We ran r2SCAN+SOC on Zn4SeS2Te [Cm] (remark: doubtful: it includes the strain energy of another functional's geometry) and found that its ΔE_mix vs. Cm Zn4S3Te and Cm Zn4Se3Te is 8.286 meV/atom.